Simulation summary

Formula	Space group	Theory	Average volume per atom [A^3/atom]
tetragonal K2SrNp2O7	I4/mmm	DFT-r2SCAN	16.9